When the (Se_S + H_i) complex in 2H-MoS2 (2H polytype, at the measured lattice, charge -1, atom: S with 1 H at 1.44 Å and 3 Mo at 2.43 to 2.73 Å, 1.4 Å from the defect) is calculated with r2SCAN ΔSCF (remark: such values missed their lab check, which had only other elements), the ΔBE(S 2p) vs. defect-free bulk is 0.06 eV, the initial-state component of the sulfur 2p XPS chemical shift, referenced to the defect-free host is -0.03 eV and the final-state term of the S 2p CLS (referenced to the defect-free bulk) is 0.09 eV.
We ran PBEsol ΔSCF on r2SCAN geometries on S on O's site next to Sn on Hf's site in monoclinic HfO2 in P21/c (charge -2, on the O site with 3 Hf at 2.04 to 2.14 Å, atom: S with 4 Hf at 2.38 to 3.13 Å, 1 Sn at 2.65 Å and 8 O at 2.65 to 3.04 Å, part of the defect) (remark: such values missed their lab check, which had only other elements) and found that its S 2p BE shift referenced to the sulfur-on-oxygen defect with charge 0 is -0.50 eV.
We ran r2SCAN ΔSCF on Ag on Zn's site next to a vacancy of S in zinc-blende ZnS in F-43m (charge +1, atom: S with 3 Zn at 2.28 to 2.31 Å and 1 Ag at 2.42 Å, 2.4 Å from the defect) (remark: such values missed their lab check, which had only other elements) and found that its ΔBE(S 2p) vs. defect-free bulk is -0.05 eV, its initial-state component of the sulfur 2p XPS chemical shift, referenced to the defect-free host is -0.04 eV and its final-state term of the S 2p CLS (referenced to the defect-free bulk) is -0.01 eV.